| Crystal | Case | Method | CQ(⁶⁹Ga) [MHz] | EFG asymmetry (Vxx − Vyy)/Vzz | Spin density integrated over the atom's Voronoi cell [electrons] | Atomic s spin population ρs (PAW sphere) [electrons] | Np↑ − Np↓ in the atom's PAW sphere [electrons] | Integrated d spin density inside the atomic PAW sphere [electrons] |
|---|---|---|---|---|---|---|---|---|
| gallium mononitride (GaN) | nitrogen–gallium divacancy (V_N–V_Ga), charge -1, spin 1/2, about C1 symmetry, nucleus: Ga with 4 N at 1.92 to 1.96 Å, 1.92 Å from the atom with the most spin, the lower in isotropic coupling's size of 2 such | hybrid DFT (HSE06) | 14.0 | 0.23 | -0.005 | -0.006 | -0.012 | 0.009 |